β-Si3N4(0001) with 6.0 Si-H and 6.0 NH per nm², surface N atom (bonded to 3 Si; level with the surface's top heavy atom; one of 3 alike) by HSE06 ΔSCF on r²SCAN+rVV10 geometries (remark: its lab check passed, but had no case like this) -> N 1s core-electron binding energy (CEBE) relative to vacuum after calibration to a single measured line 401.46 eV, N 1s binding energy shift relative to the substrate peak -0.03 eV
hydroxylated monoclinic HfO2(-111), with 2.3 terminal OH and 2.3 bridging OH per nm², N atom (in C4H12NSi; bonded to 2 C and Si, and to Hf of the surface) of the adsorbed product of the step O-H* + SiMe2(NMe2)2 → O-SiMe2(NMe2)* + HNMe2, coverage 0.76 per nm² by r²SCAN ΔSCF on r²SCAN+rVV10 geometries (remark: its lab check passed, but had no case like this; the product may have lower forms) -> nitrogen 1s ionisation energy referred to the adsorbate-free surface's vacuum level after calibration against a single measured line 403.99 eV